First-principles data

Calculations on In1 Pt4 Sn1 in Pmc2_1 with r²SCAN (remark: with spin-orbit coupling) yield an energy above competing phases of 87 meV/atom.
Calculations on Ga2 Ge1 P4 Zn1 in I-42m with r²SCAN yield an energy above competing phases of 7 meV/atom.
With r²SCAN, we obtain for Mg1 O2 V1 in Fd-3m an energy above competing phases of 25 meV/atom.
With r²SCAN, we obtain for B10 Ga1 W2 Zr4 in P-6m2 (remark: with spin-orbit coupling) an energy above competing phases of 61 meV/atom.